Simulation summary

Sr5Ag3 (Fmmm, orthorhombic), Va_Sr[0] defect (4-fold site), supercell size: 32 atoms | AM05 | density of states within about 0.4 eV of the Fermi level: 0.670 states/eV per atom
dihafnium silicide (I4/mcm, tetragonal), Ag_Hf defect, 1 of 16 replaced | HSE12s | density of states within about 0.4 eV of the Fermi level: 0.451 states/eV per atom
L12 Fe3Ga | DFT-PBEsol | density of states within about 0.4 eV of the Fermi level: 0.691 states/eV per atom | spin polarisation near the Fermi level: -12.29 % | largest spin moment on one atom: 2.342 μB; vs expt.: Fe3Ga (Fm-3m): ordered moment 1.5 μB (for Fe, 298 K, site A)
ZrCuGe2 (P4/nmm, tetragonal), Ag_Cu defect, 1 of 8 replaced | SG4 | density of states within about 0.4 eV of the Fermi level: 0.387 states/eV per atom
gold difluoride (Cmce, orthorhombic) | HSE06+D3(BJ) | density of states within about 0.4 eV of the Fermi level: 0.258 states/eV per atom
Mg4As3 (I-43d, cubic), Pb_Mg defect, 1 of 16 replaced | DFT-r2SCAN | density of states within about 0.4 eV of the Fermi level: 0.473 states/eV per atom
L12 AuCu3 (Pm-3m), Fe substituting for Cu, 1 in 24 | DFT-r2SCAN | density of states within about 0.4 eV of the Fermi level: 0.317 states/eV per atom | spin polarisation near the Fermi level: -10.86 % | net spin moment of the cell: 3.041 μB | largest spin moment on one atom: 3.134 μB
NbRuPt2 (P4/mmm), Ir substituting for Ru, 1 in 8 | HSE12 | density of states within about 0.4 eV of the Fermi level: 0.416 states/eV per atom
WPd9Zn2 (P4/mmm), Au substituting for Pd (site 3 of 4), 11.1% Au | r²SCAN+SOC | density of states within about 0.4 eV of the Fermi level: 0.470 states/eV per atom
NbRh (Pmma, orthorhombic), Ni_Rh defect (site 2 of 2), 1 of 12 replaced | r²SCAN+rVV10 (remark: doubtful: the average over energy may be far from the value at the Fermi level itself, and can even change the other way) | density of states within about 0.4 eV of the Fermi level: 0.844 states/eV per atom
CaHf3Pd12 (P4/mmm, tetragonal), Zr_Hf defect (site 1 of 2), 1 of 6 replaced | DFT-r2SCAN | density of states within about 0.4 eV of the Fermi level: 0.239 states/eV per atom
SrPt3Al2 (P6/mmm), Si substituting for Al, 25% Si | DFT-HSE06 (remark: doubtful) | density of states within about 0.4 eV of the Fermi level: 0.243 states/eV per atom
Ag2HgSnSe2Te2 (Fmm2) | DFT (LDA) | density of states within about 0.4 eV of the Fermi level: 0.176 states/eV per atom
PdAu3Cu2In3 (P-62m, hexagonal), Cu_i[0] defect, supercell size: 27 atoms | DFT-PBEsol | density of states within about 0.4 eV of the Fermi level: 0.306 states/eV per atom
MoSi5C6 (P3m1), neutral Si vacancy (site 3 of 5), 48-atom cell | DFT-PBEsol | density of states within about 0.4 eV of the Fermi level: 0.220 states/eV per atom
ZrFe4SiGe (Cmmm, orthorhombic) | rVV10 | density of states within about 0.4 eV of the Fermi level: 0.903 states/eV per atom | spin polarisation near the Fermi level: -3.17 % | largest spin moment on one atom: 0.971 μB
Ba4RhAu (P4/mmm, tetragonal) | r²SCAN-L | density of states within about 0.4 eV of the Fermi level: 0.691 states/eV per atom
MgSc4PtCu2 (R-3m, rhombohedral) | rev-vdW-DF2 | density of states within about 0.4 eV of the Fermi level: 0.829 states/eV per atom
manganese monoboride (I4_1/amd, tetragonal) | SCAN+rVV10 | density of states within about 0.4 eV of the Fermi level: 0.367 states/eV per atom | spin polarisation near the Fermi level: 9.66 % | largest spin moment on one atom: 2.281 μB
Hf2PdAg3 (P4mm, tetragonal) | DFT-r2SCAN | density of states within about 0.4 eV of the Fermi level: 0.387 states/eV per atom
TiAg2Al9 (P4/mmm, tetragonal) | DFT-PBEsol | density of states within about 0.4 eV of the Fermi level: 0.414 states/eV per atom | shear modulus (Hill average): 45.19 GPa | Young's modulus (Hill average): 117.5 GPa | elastic constant C11: 171.9 GPa | elastic constant C12: 68.19 GPa | elastic constant C13: 57.96 GPa
Mg15Si (P-6m2, hexagonal), Va_Mg[0] defect (site 2 of 5), supercell size: 48 atoms | DFT (LDA) | density of states within about 0.4 eV of the Fermi level: 0.404 states/eV per atom
MgCu8In3 (Cm, monoclinic), Zn_In defect (next to 12 Cu, 1 In and 3 Mg), 1 of 9 replaced | DFT-HSE06 | density of states within about 0.4 eV of the Fermi level: 0.307 states/eV per atom
Sc5SiSe3S (Cm) | DFT-r2SCAN | density of states within about 0.4 eV of the Fermi level: 0.452 states/eV per atom | shear modulus (Hill average): 54.98 GPa | Young's modulus (Hill average): 136.1 GPa | energy of mixing from Sc5SiSe4 and Sc5SiS4 in the I4/m structure: 6.788 meV/atom | Poisson's ratio (Hill average): 0.238 | longitudinal speed of sound in a polycrystal: 6.064 km/s